Simulation summary

Ru (space group Fm-3m, #225), Te_Ru at the (111) CTB | r²SCAN | QTAIM charge of Te in the site adjacent to the fault plane 0.14 e | d_min(Te–X) at the site nearest the fault plane, X = any neighboring atom 2.722 Å | tellurium Bader net charge away from the fault (bulk-like site) 0.09 e | nearest-neighbor distance of Te far from the fault 2.764 Å | relaxation volume far from the fault 7.0 Å^3